First-principles data

When a (100)-oriented surface of tetragonal Cu2GaBS4 [No. 82] (film thickness 7.6 Å) is calculated with PBEsol, the E_vac − E_VBM is 5.39 eV.